{"compound": "a free-standing (111) film of 6 cation layers cut from polar orthorhombic (Pca21) HfO2", "system": "polar axis c, 1×2 cell, with 2 × (OH⁻ added on the positive face and H⁺ added on the negative face), doped with 1 Si for Hf per 90 Å² cell, dopants in the outermost cation layer at the polarization's positive face", "method": "LDA on r2SCAN+rVV10 geometries", "remark": "the same calculation in r2SCAN+rVV10 missed its lab check", "segregation energy from the film's middle (negative if favorable) [eV per Si]": -1.600}